LaI3 (Cmcm), (023) surface / r2SCAN+rVV10 / surface energy γ 0.22 J/m²
(10-12) trigonal Fe3Al2Ge surface (P-3m1) / r²SCAN / surface energy γ 1.52 J/m²
(112) tetragonal Sr3AlHO4 surface (I4/mcm) / r²SCAN / surface energy γ 0.98 J/m²
(011) monoclinic Ta2Ni7 surface (C2/m), NSP calculation / r²SCAN / surface energy γ 2.84 J/m²
(11-20) trigonal ErPd3Zn2 surface (P-3m1) / r²SCAN / surface energy γ 1.22 J/m²
(20-1) monoclinic Sr3Zr4Sn(AsO4)8 surface (Cm) / r²SCAN / surface energy γ 0.44 J/m²
(103) orthorhombic Zr3BeP2 surface (Pnma) / r2SCAN+rVV10 / surface energy γ 2.09 J/m²
(010) monoclinic Sc8RuV7O32 surface (C2) / r²SCAN / surface energy γ 0.45 J/m²
(010) monoclinic Ti4TaMo surface (C2/m) / r²SCAN / surface energy γ 2.12 J/m²
(212) tetragonal TiNbIr2 surface (P4/mmm) / r²SCAN / surface energy γ 2.32 J/m²
(110) cubic TiW7 surface (Im-3m) / r²SCAN / surface energy γ 3.37 J/m²
(41-50) rhombohedral La3Pd4 surface (R-3) / r2SCAN+rVV10 / surface energy γ 1.22 J/m²
(101) triclinic RuIn3Al8Sb12 surface (P1) / r2SCAN+rVV10 / surface energy γ 0.69 J/m²
(121) tetragonal MgCdGe2P4 surface (I-4) / r²SCAN / surface energy γ 0.86 J/m²
(-111) triclinic Hg7In32MoSe24 surface (P1) / r2SCAN+rVV10 / surface energy γ 0.42 J/m²
(101) T1-Mo5Si3 surface / GGA-PBEsol / surface energy γ 2.61 J/m²